DFT results

WTaN2 [Pmm2], biaxial ε∥ = +1.5%, (100) plane by PET-OMat-S (machine-learned potential) → energy relative to the unstrained cell 10.51 meV/atom, mean in-plane stress, positive in tension 10.16 GPa
Ta2ScLuO8 [P2], -1% strain applied along the [001] axis by PBEsol → energy relative to the unstrained cell 0.801 meV/atom, uniaxial stress, positive in tension -2.119 GPa
NbTa3O10 [Pm], +1.5% strain applied along the [001] axis by PBE → energy relative to the unstrained cell 2.135 meV/atom, uniaxial stress, positive in tension 3.378 GPa
PbCdSeTe [R3m], -1.2% biaxial strain in the (10-10) plane by PBE → energy relative to the unstrained cell 1.991 meV/atom, mean in-plane stress, positive in tension -0.863 GPa
SnCdCu2O4 [C2/m], biaxially strained by +2% in the (001) plane, cell otherwise fixed by PBE+D3(BJ) → energy relative to the unstrained cell 10.18 meV/atom, mean in-plane stress, positive in tension 5.397 GPa
Zn2NBr, sheet, +2% biaxial strain in its plane by PET-OMat-S (machine-learned potential) → energy relative to the unstrained cell 7.595 meV/atom, mean in-plane stress, positive in tension 2.150 N/m
SnSi4Ge5 [Cm], uniaxial ε_[001] = +4.5%, ε⊥ = 0 by GFN1-xTB (tight binding) → energy relative to the unstrained cell 18.56 meV/atom, uniaxial stress, positive in tension 5.259 GPa
In2SeS [Pm], -1% strain applied along the [100] axis by PBE+D3(BJ) → energy relative to the unstrained cell 0.505 meV/atom, uniaxial stress, positive in tension -0.570 GPa
MoCrC2 [R-3m], biaxially strained by +2% in the (0001) plane, cell otherwise fixed by MACE-MPA-0 (machine-learned potential) → energy relative to the unstrained cell 14.21 meV/atom, mean in-plane stress, positive in tension 11.29 GPa
KCsO [F-43m], biaxially strained by +1.6% in the (111) plane, cell otherwise fixed by MACE-MPA-0 (machine-learned potential) → energy relative to the unstrained cell 2.070 meV/atom, mean in-plane stress, positive in tension 0.690 GPa
MoWSTe3 [P3m1], +1.2% strain applied along the [1-100] axis by rVV10 → energy relative to the unstrained cell 1.343 meV/atom, uniaxial stress, positive in tension 1.475 GPa
WSiGe [P3_212], -0.75% strain applied along the [0001] axis by r2SCAN → energy relative to the unstrained cell 0.783 meV/atom, uniaxial stress, positive in tension -2.402 GPa